Computed values

| Formula | Space group | Method | Result |
|---|---|---|---|
| Ba$_3$MgNb$_2$O$_9$(01$\bar{1}$1) covered by Si$_3$Ge(210) [diamond structure (310)] | - | r²SCAN+rVV10 | work of separation 1.45 J/m²; shortest distance across 1.68 Å; interface dipole 1.17 eV |
| GaSiO$_3$ | P$\bar{3}$1m, trigonal | HSE06 with spin-orbit coupling where it matters, at 300 K | density-of-states mass of the electrons in HSE06 0.41 mₑ |